formula & space group & functional & result & observed \\
\hline
AgCrP$_{2}$O$_{7}$ & P2$_{1}$/c & r2SCAN+U & average Bader volume of Ag 18.9 Å³; average Bader volume of Cr 7.7 Å³; average Bader volume of P 2.8 Å³; average Bader volume of O 13.8 Å³ & - \\
TiO$_{2}$ & Pnma & r2SCAN shifted to the HSE06 gap & long-wavelength refractive index 1.92; high-frequency dielectric constant 3.69; real refractive index (589 nm) 1.98; birefringence in the long-wavelength limit 0.043; optical birefringence at 589 nm 0.047; Abbe number V$_{d}$ 23 & TiO2 (anatase, I41/amd): refractive index 2.55 (visible); TiO2 (rutile, P42/mnm): electronic permittivity 7.33 (low temperature), size of the birefringence 0.29 (at 589 nm, uniaxial positive) \\
Eu$_{2}$MgNpO$_{6}$ & C2/m & r2SCAN+U & number of 5f electrons per neptunium atom in filled states 3.6; barycentre of the filled part of the Np 5f band referenced to the Fermi energy -2.29 eV; number of 2p electrons per oxygen atom in filled states 4.8; barycentre of the filled part of the O 2p band referenced to the Fermi energy -3.76 eV & - \\
ScTiIrCu & F$\bar{4}$3m & r2SCAN & interband imaginary permittivity ε″ at 0.5 eV 55; interband imaginary permittivity ε″ at 0.75 eV 44; interband imaginary permittivity ε″ at 1 eV 38; interband imaginary permittivity ε″ at 1.25 eV 35; interband imaginary permittivity ε″ at 1.5 eV 19; interband imaginary permittivity ε″ at 2 eV 15 & - \\
Li$_{2}$CdP$_{4}$O$_{12}$ & Pnma & HSE06 & theoretical minimum direct band gap 6.73 eV; theoretical band gap including spin-orbit coupling 6.73 eV & - \\
CoRhGe & P4/nmm & HSE06 & theoretical energy band gap 0.0 eV & - \\
Pd$_{3}$Cu$_{5}$Au$_{3}$ & Cm & r2SCAN & average QTAIM charge of Pd -0.15 e; average QTAIM charge of Cu 0.30 e; average QTAIM charge of Au -0.34 e & - \\
RbBa$_{3}$BiO$_{6}$ & R$\bar{3}$c & r2SCAN & Bi–O nearest-neighbor distance 2.15 angstrom; Rb–O nearest-neighbor distance 2.76 angstrom; Ba–O nearest-neighbor distance 2.78 angstrom & - \\
RbCrTe$_{2}$ & P$\bar{3}$m1 & r2SCAN+rVV10 & net spin moment 0.0 Bohr magnetons per atom & - \\
Rb$_{4}$BiPu$_{3}$Se$_{8}$ & R$\bar{3}$m & r2SCAN+rVV10 & number of 4p electrons per rubidium atom in filled states 6.0; barycentre of the filled part of the Rb 4p band referenced to the valence band edge E$_{v}$ -11.35 eV; number of 6s electrons per bismuth atom in filled states 2.0; barycentre of the filled part of the Bi 6s band referenced to the valence band edge E$_{v}$ -10.49 eV; number of 6p electrons per bismuth atom in filled states 2.2; number of 6d electrons per plutonium atom in filled states 2.0 & - \\
Y$_{2}$Pt$_{5}$Ga$_{4}$ & Fmmm & r2SCAN & maximum ρλ over the transport axes 34.6 ×10⁻¹⁶ Ω m² & - \\
Mg2ZrTi & P4mm & r2SCAN & K$_{0}$ 62 GPa & - \\
CaLa2SnO & P4/mmm & r2SCAN+rVV10 & maximum ρλ over the transport axes 16.8 ×10⁻¹⁶ Ω m²; transport spin polarization -1 % & - \\
WN & Pm-3m & r2SCAN & lightness (L*) 75; CIE 1976 a* coordinate -2; b* -5; CIELAB chroma 5 & - \\
NaY2TaO6 & R3 & r2SCAN & splitting of the top two valence bands 0.01 eV & - \\
Fe$_{7}$Co & Im$\bar{3}$m & r2SCAN & plasma energy 6.13 eV; v$_{F}$,rms 4.65 ×10⁵ m/s; figure of merit ρ$_{0λ}$ 8.59 ×10⁻¹⁶ Ω m²; transport spin polarization 58 % & - \\